{"compound": "AgCuBi", "space_group": "I4mm", "method": "HSE06", "calculated energy gap [eV]": 0.00}
{"compound": "Na₆B₂AsP₃", "space_group": "R3", "method": "r2SCAN", "E_f [eV per atom]": -0.46}